Computed values

When Sb4Te3 (space group No. 166) is calculated with r2SCAN+rVV10, the bulk modulus K is 34 GPa. When Bi2MnCrO6 (space group No. 1) is calculated with r2SCAN+U, the C11 is 250 GPa, the C12 is 89.5 GPa, the C13 is 93.0 GPa, the C22 is 220 GPa, the C23 is 69.3 GPa and the C33 is 148 GPa. We ran r²SCAN on Ni12Pt2Si7 (space group No. 174) and found that its Fermi-level density of states g(EF) in the presence of SOC is 0.38 per eV per atom and its SOC-corrected cohesive energy is 5.15 eV per atom. We ran r²SCAN on GaPOS3 (space group No. 1) and found that its average electron effective mass is 1.00 m₀. We ran r2SCAN+rVV10 on BaPdAuBi2 (space group P21/m) and found that its plasma frequency is 3.62 eV, its Fermi velocity vF (rms) is 5.73 ×10⁵ m/s, its product of resistivity and mean free path is 23.3 ×10⁻¹⁶ Ω m², its minimum plasma frequency is 2.65 eV, its maximum plasma energy ħω_p is 4.18 eV and its ρλ along the most favorable axis is 17.5 ×10⁻¹⁶ Ω m². We ran r2SCAN+U+rVV10 on Tl2Fe(CO3)2 (space group No. 12) and found that its n(Tl 6s) per atom summed over filled states is 1.8, its barycentre of the filled part of the Tl 6s band referenced to the valence band edge Ev is -4.12 eV, its n(Tl 6p) per atom summed over filled states is 0.7, its barycentre of the filled part of the Tl 6p band referenced to the valence band edge Ev is -4.84 eV, its n(Fe 3d) per atom summed over filled states is 6.2 and its barycentre of the filled part of the Fe 3d band referenced to the valence band edge Ev is -3.41 eV. When AuSnSe4 (space group No. 12) is calculated with r2SCAN+rVV10, the interband imaginary permittivity ε″ at 0.5 eV is 28, the interband imaginary permittivity ε″ at 0.75 eV is 18, the interband imaginary permittivity ε″ at 1 eV is 15, the interband imaginary permittivity ε″ at 1.25 eV is 17, the interband imaginary permittivity ε″ at 1.5 eV is 18 and the interband imaginary permittivity ε″ at 2 eV is 16. We ran r²SCAN on Y3ZnGe3 (space group No. 12) and found that its n(Ge 4p) per atom summed over filled states is 3.1 and its EF-referenced center of mass of the occupied Ge 4p partial DOS is -2.83 eV.